Simulation summary

crystal; symmetry; case; method; remark; result
Sr3Au2; R-3, #148; Ag_Au, 1/12 substitution; PBEsol; -; substitution energy 0.99 eV
Hf2TiSiC4; P3m1, #156; Sc_Ti, 1/4 substitution; PBEsol; doubtful; "net spin magnetisation per cell 0.169 μB; highest spin moment of any atom 0.011 μB"
Ta5Mo4Ni; P4/mmm, #123; (110) slab, 9.0-Å-thick slab; HSE12s; -; calculated E_gap 0.00 eV
MoCr8; I4/mmm, #139; (101) slab, 10.8-Å-thick slab; HSE06; doubtful: it includes the strain energy of another functional's geometry; surface formation energy 3.82 J m-2
Zr2Pd3NiAl2; P3m1, #156; (11-20) slab, 10.5-Å-thick slab; PBEsol; -; surface formation energy 1.95 J m-2
Bi2S2Te; R3m, #160; -; mTASK; -; m_e* 0.31 m0
BeCN2; -; (100) slab, about 9 Å thick, orientation given in the ordered crystal's axes, with silicon in place of the outermost carbon; PBEsol; -; "nearest-neighbor distance averaged over all atoms 1.426 Å; vertical distance between the top and bottom atoms 8.591 Å; nearest-neighbour separation between a substitutional atom and the host film 1.568 Å"
MoSi2-type Au2Al; -; Ga_Al, 1/16 substitution; r2SCAN; -; substitution energy 0.80 eV